Simulation summary

| compound | space group | case | method | result |
|---|---|---|---|---|
| Ba5SrTi4O14 | Amm2 | +1% uniaxial strain along [001] | DFT (r2SCAN) | maximum first-shell Sr–neighbour separation r_max 2.855 Å; mean lateral strain ε_lat -0.220 % |
| Sr2CuO3 | Immm | +3% biaxial strain in the (100) plane | DFT (r2SCAN) | maximum first-shell Sr–neighbour separation r_max 2.664 Å; strain component in the direction normal to (100) -1.675 % |
| SrO2 | Pnma | +1% biaxial strain in the (010) plane | DFT (PBEsol) | maximum first-shell Sr–neighbour separation r_max 2.541 Å; strain component in the direction normal to (010) -0.386 % |
| Ba2SrY3Ag3Sn3 | Imm2 | -2% biaxial strain in the (100) plane | DFT (r2SCAN) | maximum first-shell Sr–neighbour separation r_max 3.307 Å; strain component in the direction normal to (100) 1.960 % |
| SrCaIrGaO6 | Cm | +2% uniaxial strain along [001] | DFT (r2SCAN) | maximum first-shell Sr–neighbour separation r_max 2.576 Å; mean lateral strain ε_lat -0.659 % |
| SrMoO3 | Imma | +0.8% biaxial strain in the (001) plane | DFT (r2SCAN) | maximum first-shell Sr–neighbour separation r_max 2.830 Å; strain component in the direction normal to (001) -0.738 % |